Calculated properties

A Ga vacancy defect complexed with Sn at the Ga position in AsGa (charge -1, spin 1/2, about C1 symmetry, nucleus: As with 3 Ga at 2.42 to 2.45 Å, 3.66 Å from the atom with the most spin) was studied in r2SCAN on HSE06 geometries (remark: probably depends on the cell's size; sensitive to the k-mesh), where its eQV_zz/h at the ⁷⁵As nucleus equals -49.9 MHz and its integrated spin magnetization in the atom's Voronoi volume equals 0.045 electrons.